Calculated properties

| compound | system | method | remark | energy relative to the bulk rutile (P42/mnm) phase [meV per cation] |
|---|---|---|---|---|
| free-standing TiO₂ in the rutile structure (P42/mnm, (100) slab, thickness = 3 cation layers) | pristine surface | r2SCAN on r2SCAN+rVV10 geometries | not checked against measurements; these methods wrongly put other TiO2 phases below rutile | 581.6 |